Calculated properties

At the PBE0-D3(BJ)/SMD//B3LYP-D4 level, the aqueous reaction NH2OH + SiH(OSiH3)3 → Si(ONH2)(OSiH3)3 + H2 (undissociated molecules at 1 mol/L in pure water, no explicit solvent) (remark: checked against only a few measurements) shows a ΔG at 25 °C of -63.8 kJ/mol.
At the r2SCAN meta-GGA level, an O atom (bonded to 3 In; 3.27 Å from the defect) at an O vacancy (charge 0; the missing O was bonded to 4 In; nearest metals In at 1.8 Å, In at 2.2 Å, In at 2.9 Å, In at 3.0 Å and In at 3.1 Å) in amorphous In2O3 (remark: such values missed their lab check; a learned potential made the glass; it may ionize in a larger cell; includes a lasting rearrangement of the glass) shows a ¹⁷O C_Q of 5.43 MHz and an electric-field-gradient (EFG) asymmetry η of 0.65.
According to HSE06 on r²SCAN+rVV10 geometries, a free-standing (100) slab of tetragonal (P42/nmc) HfO$_{2}$ with 8 cation layers (indexed on a 3.6 × 3.6 × 5.2 Å cell, with 1 × (O replaced by 2 F) on each face per 37 Å² cell) (remark: not checked against measurements; it may have no barrier to the lower form; only metastable; the k-mesh can miss a band edge) has a higher of the two faces' vacuum levels minus the valence band edge energy of 9.78 eV, an ionisation potential referenced to the lower of the two faces' vacuum levels of 9.13 eV, an electron affinity of the surface with the higher vacuum level of 3.96 eV, an electron affinity χ at the face with the lower vacuum level of 3.31 eV and a theoretical energy gap (counting any surface states) of 5.82 eV.
According to r2SCAN meta-GGA, Be-doped polar orthorhombic ZrO$_{2}$ (Pca2₁) with Be on 9.38% of cation sites and charge-compensating vacancies on 4.69% of O sites (stress-free, one quasi-random Zr29Be3O61 cell) (remark: not checked against measurements; a more distorted form of the stress-free polar phase is lower) has a unit-cell edge length a of 5.261 Å, a b-axis lattice constant of 5.080 Å and a unit-cell parameter c of 5.097 Å.
At the r²SCAN+rVV10 level, the reaction MoO2Cl2 → MoO2Cl2* (between the inhibitors) at a full inhibitor layer of aniline (bound by aniline → C6H6N* + ½ H2; 4.5 per nm²) on TiN(100) (clean surface) (1.78 nm² cell) (remark: not checked against measurements; its electronic state is in doubt; the top may be a constrained point on the way into the layer) shows a barrier height measured from the adsorbed state of 1.10 eV.
At the PBEsol + dilute-defect thermodynamics level, calcium disilicide (CaSi$_{2}$) [R$\bar{3}$m, rhombohedral] (0.2 at.% excess Si) (remark: the same calculation in r2SCAN missed its lab check on diffusion in compounds; a lower path may exist) shows a total effective activation energy Q for diffusion perpendicular to the c axis by the Ca antisite/vacancy defect pair at 300 °C, sum of formation and migration terms of 7.12 eV and a total effective activation energy Q for diffusion perpendicular to the c axis by the Si antisite/vacancy defect pair at 300 °C, sum of formation and migration terms of 0.86 eV.
According to transition-state theory on HSE06-D3(BJ)//r²SCAN+rVV10, the reaction O-Hf(C5H5)(NMe2)2* + O3 → O-Hf(C5H5)(NMe2)(NMeCH2-OOOH)* (oxidant's insertion; following O-H* + HfCp(NMe2)3 → O-Hf(C5H5)(NMe2)2* + HNMe2; the grafted Hf is bonded to one O of the surface) on silanol-terminated SiO$_{2}$(101) in the α-cristobalite structure, α$_{OH}$ = 4.9 OH/nm² (single silanols only) (1.63 nm² cell) (remark: not checked against measurements; a barrierless path may exist; a higher saddle may lie on the way; a lower path may exist; its electronic state is in doubt; one determinant describes ozone poorly) has a log10 of the gas-surface reaction rate in s⁻¹ per free site at a reactant gas pressure of 1 Torr and 200 °C of 4.2, a log10 of the gas-surface reaction rate in s⁻¹ per free site at a reactant gas pressure of 1 Torr and 300 °C of 3.7 and a log10 of the gas-surface reaction rate in s⁻¹ per free site at a reactant gas pressure of 1 Torr and 400 °C of 3.3.
According to HSE06 hybrid DFT, 1T-ZrS$_{2}$ (monolayer, free-standing), defect: V_S (remark: depends on the cell's size; not checked against measurements) has a formation energy of the neutral defect relative to α-S of 3.41 eV, a ΔE$_{f}$, neutral charge state, Zr-rich conditions of 0.76 eV and a ΔE$_{f}$, neutral charge state, S-rich conditions of 3.41 eV.
According to HSE06-D3(BJ)//r²SCAN+rVV10, the etch step (*O)2(*SiH)SiF + HF(g) → (*O)2SiF2 + *SiH2 (HF breaking the Si-Si dimer bond; O inserted in two of its back bonds) on Si(100)(2×1)-H, one H atop each dimer atom (1.18 nm² cell) (remark: not checked against measurements) has an adsorption energy before reaction (negative if bound) of -0.24 eV and a ΔE$_{rxn}$ (separated reactants → product) of -1.78 eV.
At the r²SCAN+rVV10 on rescaled PBEsol geometries level, the (223) surface plane of nickel disilicide (NiSi$_{2}$) (fluorite structure, unreconstructed, terrace ending in a whole Si-Ni-Si layer, vicinal to (111), lowest-energy edge termination in PBEsol at midway chemical potentials, whose least coordinated atom is Si with 5 neighbours, stoichiometric) (remark: not checked against measurements) shows a WF of 4.88 eV.
According to HSE06 on r²SCAN+rVV10 geometries, w-Al$_{0.67}$Sc$_{0.33}$N:Gd with Gd at 2.08% of cation sites (stress-free, one quasi-random Al31Sc16GdN48 cell) (remark: this method missed its lab check; 4f levels left out) has a theoretical energy gap (counting any defect levels) of 4.54 eV.
According to r²SCAN+rVV10, the reaction Si-O + H2O → Si-OH + H-O of one molecule with one Si-O bond in amorphous SiO2 with one OH group to six Si (modelled as Si36O75H6) (at one 1.62 Å bond picked for a low product, with the attacked Si bonded to 4 O, and the leaving O to 2 Si at an angle of 152° to the bond) (remark: barely checked against measurements; the glass is a bond-switching model; probably about 0.2 eV too low, to judge by coupled cluster on molecules) has a reaction barrier measured from the free molecule and the empty glass of 0.86 eV and an activation barrier ΔE‡ referenced to the molecule's most stable precursor state at the bond of 1.66 eV.
According to r2SCAN meta-GGA, an O atom (bonded to 1 In and 2 Ga; 3.12 Å from the defect) at an O vacancy (charge +2; the missing O was bonded to 2 In and 2 Zn; nearest metals In at 2.0 Å, In at 2.2 Å, Zn at 2.7 Å, Zn at 3.2 Å and Zn at 3.7 Å) in a-In–Ga–Zn–O with cation ratio In:Ga:Zn = 1:3:2 (remark: not checked against measurements; a learned potential made the glass; without the cell's charged background, about 0.2 eV higher per unit of positive charge; with the core hole its sign may differ) has an O 1s BE shift (initial state only) vs. mean O BE of the defect-free film of 0.35 eV and an O 1s binding energy shift in the initial-state approximation, relative to the same atom without the defect of 0.24 eV.
According to PBEsol on r²SCAN+rVV10 geometries, a shorted capacitor of polar (Pca21) Hf0.5Zr0.5O2 (001) between Mo(110) electrodes (8 cation planes thick, ordered alloy, bcc Mo strained to fit the film, abrupt single-domain model, polarization counted from cubic fluorite, with 1/2 O removed and 1/2 N added for each outermost cation at its top interface, polarized away from the top interface) (remark: not checked against measurements) has an E$_{⊥}$ in the film (normal to the film plane, negative if opposing P) of -0.5 MV/cm.
At the HSE06 hybrid DFT level, In on Sb's site in orthorhombic Sb2Se3 [Pnma] (on the 4c site with 5 Se neighbours at a mean 2.84 Å, with the pure elements as reservoirs) (remark: a lower state may be missing; not checked against measurements) shows an E$_{f}$(q = -2, E$_{F}$ = E$_{VBM}$) of 1.98 eV.
At the r²SCAN+rVV10 + transition-state theory with a kT/h prefactor level, a Si dangling bond (backed by three Si, a centre of the Pb family) near the interface of Si$_{4}$O$_{5}$N$_{2}$/Si(001) (0.9 Å into the Si from interface 1, total charge 0, reaction: Si-H + H′2 → Si-H′ + HH′) (remark: one path at one site in one model; the same calculation in HSE06 missed its lab check) shows a log10 of the forward rate constant (s⁻¹) from the ZPE-corrected barrier at 125 °C of -11.3, a log10 of the forward rate constant (s⁻¹) from the ZPE-corrected barrier at 400 °C of -1.2, a decadic logarithm of the ZPVE-corrected rate constant of the reverse reaction in s⁻¹ at 125 °C of -10.1 and a decadic logarithm of the ZPVE-corrected rate constant of the reverse reaction in s⁻¹ at 400 °C of -0.5.
According to r²SCAN+rVV10, the reaction PhNMe2 → C8H10N* + H* (by C-H scission; PhNMe2 = N,N-dimethylaniline) on clean Ru(0001) surface (1.01 nm² cell) has a q$_{Bader}$ of the reacting C atom at the transition state of 0.16 e and a q$_{Bader}$ of the reacting H atom at the transition state of 0.01 e.
At the ωB97M-V//ωB97X-D3(BJ) level, anion dissociation (MoOBr$_{2}$⁻ → MoOBr⁻ + Br, gas phase) (remark: not checked against measurements; a ground state's spin is unsure) shows an E$_{diss}$ at 0 K of 4.47 eV.
At the HSE06 hybrid DFT level, interstitial H in amorphous In-Ga-Zn oxide (In:Ga:Zn = 1:4:1) (mean over 8 sites with 1 Ga + 1 Zn around the site, Fermi level at the conduction band minimum, against ½H2) (remark: a learned potential made the glass; not checked against measurements) shows a ΔE$_{f}$ for q = -1, considering only hydridic H for q = -1 of 0.79 eV.
According to transition-state theory on optB88-vdW//r²SCAN+rVV10, the reaction [C4H10O3P]H* + Hf(MeCp)2Me(OMe) → [C4H10O3P]Hf(MeCp)2(OMe)* + CH4 (Hf(MeCp)2Me(OMe) = methoxo(methyl)bis(methylcyclopentadienyl)hafnium) at a full inhibitor layer of butylphosphonic acid (bound by BuPO3H2 → PC4H10O3* + ½ H2; 5.4 per nm²) on bare W(110) (1.48 nm² cell, gas at 10 Pa) (remark: not checked against measurements; from a constrained structure, not a true saddle; the final products' energy is unknown; with estimated vibrations) has a log10 of the site-normalized net reaction rate in s⁻¹ at 150 °C, with competing channels neglected of -55.9, a log10 of the site-normalized net reaction rate in s⁻¹ at 250 °C, with competing channels neglected of -46.2 and a log10 of the site-normalized net reaction rate in s⁻¹ at 350 °C, with competing channels neglected of -39.6.
At the DFT (PBEsol) level, polar orthorhombic (Pca21) Hf0.5Zr0.5O2 with Nb on 12.5% of the cation sites and compensating vacancies on 3.12% of the cation sites (stress-free, one quasi-random Zr14Hf13Nb4O64 cell, single domain, axis 1 the long one and 3 along the polarization as counted from fluorite) (remark: not checked against measurements) shows an elastic stiffness C$_{11}$ of 326 GPa, an elastic stiffness C$_{22}$ of 336 GPa, an elastic stiffness C$_{33}$ of 331 GPa, an elastic stiffness C$_{23}$ of 104 GPa, an elastic stiffness C$_{13}$ of 89 GPa and an elastic stiffness C$_{12}$ of 121 GPa.
At the RPBE//rev-vdW-DF2 level, the reaction HCl* → Cl* + H* on Si-terminated C54-TiSi2(111) precovered with 8.8 Si per nm² (1.36 nm² cell) (remark: not checked against measurements) shows a ΔE$_{rxn}$ (species adsorbed separately) of -0.89 eV.
At the HSE06 on r²SCAN+rVV10 geometries level, Y-doped polar orthorhombic ZrO$_{2}$ (Pca2₁) with Y on 6.25% of cation sites and charge-compensating vacancies on 1.56% of O sites (clamped to the polar phase's (001) plane at -1% biaxial strain, in its own lowest orientation, one quasi-random Zr30Y2O63 cell) (remark: not checked against measurements) shows an energy of the highest filled state with respect to the polar Pca2_1 film's, with the anions as the alignment reference of 0.00 eV and a conduction band minimum relative to that of the polar Pca21 film (aligned at the anions) of 0.00 eV.
At the HSE06 hybrid DFT level, a bromine substitutional on nitrogen in wurtzite gallium(III) nitride [P6$_{3}$mc, hexagonal] (with the pure elements as reservoirs) (remark: not checked against measurements) shows a defect formation energy at mid-gap of 2.65 eV, a preferred defect charge q with the electron chemical potential at mid-gap of 2 e and an E$_{f}$(q = +2, E$_{F}$ = E$_{VBM}$) of -0.56 eV.
At the RPBE//rev-vdW-DF2 level, AlF2I adsorbed on Al/Co-terminated CoAl(110) (remark: the same calculation in rev-vdW-DF2 missed its lab check; a pose with a barely broken bond is lower; some starts fell apart, so it may be short-lived) shows an adsorption energy E$_{ads}$ (negative = bound) of -1.12 eV and a formation energy w.r.t. Al(s) + HF(g) + HI(g) + H$_{2}$(g) of -4.36 eV.
According to r2SCAN meta-GGA, an iron substitutional on silicon in disilicon dinitride oxide (Si$_{2}$N$_{2}$O) [Cmc2$_{1}$, orthorhombic] (in its lowest form at each charge) (remark: not checked against measurements) has a defect relaxation volume in charge state -1 at E$_{F}$ = E$_{VBM}$ of 11.8 Å³ and a relaxation volume in charge state -1 with the Fermi level at the conduction band minimum of 1.2 Å³.
At the ωB97M-V//ωB97X-D3(BJ) level, the gas-phase dissociation TeH(SiMe3)⁺ → Te(SiMe3)⁺ + H (remark: not checked against measurements) shows an E$_{diss}$ at 0 K of 2.73 eV.
At the B2GP-PLYP-D3(BJ)//ωB97X-D3(BJ) level, gaseous WO2F (name: fluorodioxotungsten) (remark: not checked against measurements) shows a vertical IE of 10.12 eV, an adiabatic ionization energy of 9.58 eV, a vertical electron affinity of 2.30 eV, an electron affinity (adiabatic) of 2.49 eV and a first VDE of the corresponding monoanion of 2.60 eV.
According to RPBE, off-center H on the Al site in titanium trialuminide (Al$_{3}$Ti) [I4/mmm, tetragonal] (the 4d Al site, D022 structure) (remark: not checked against measurements) has a ΔE$_{f}$ relative to the most stable H site (Al-rich limit set by E$_{f}$ = 0 for a native defect) of 2.23 eV, a ΔE$_{f}$ relative to the most stable H site (Ti-rich limit set by E$_{f}$ = 0 for a native defect) of 1.63 eV and a relative formation energy of H (most stable site = 0) at chemical potentials midway between the two limits of 1.93 eV.
According to BEEF-vdW on rev-vdW-DF2 geometries, an ordered monolayer of the thiol C8H18S (R-SH → RS* + ½ H2, R = octyl) on bare Cu(100) surface (3.94 molecules per nm², 1 per cell) (remark: not checked against measurements) has a Φ$_{bare}$ of 4.73 eV.
At the PBE0-D3(BJ) on r²SCAN+rVV10 geometries level, the reaction Zr-O + NH3 → Zr-NH2 + H-O of one molecule with one Zr-O bond in amorphous ZrO2 (at one 2.03 Å bond picked for a low transition state, with the attacked Zr bonded to 7 O, and the leaving O to 3 Zr at angles of 106° and 110° to the bond) (remark: not checked against measurements; a learned potential made the glass; other bonds change too; the search is unsure in glasses with a metal) shows a ΔE(free molecule + empty glass → pre-reaction complex) of -0.51 eV.
According to B3LYP-D4/C-PCM, the fourth intermediate in the aqueous cleavage of the Si-N bond of Si(NH2)2F-NHSiH3 (a cluster model of silicon nitride) by NH2OH (by its O) (3 further explicit waters, etchant at 1 mol/L, associative path; at this point: adduct) has a length of the Si–N bond to the leaving group of 1.723 Å, a length of the new Si-O bond of 1.635 Å and a bond angle between the newly attached and departing groups of 125 degrees.